First-principles data

[PET-OMAD-S (machine-learned potential)] PbGe7 (P3m1): volume = 24.9 Å³ per atom
[HSE06+D3(BJ)-ATM] Sc2O3 (Pbcn): calculated band gap = 5.44 eV [lab value: Sc2O3 (cubic, Ia-3): band gap = 6.0 eV]